- InAlCO (space group P3m1): PBEsol (remark: doubtful: the cell and its end members may not have kept one structure) energy of mixing from In2CO and Al2CO in the P3m1 structure 226.2 meV/atom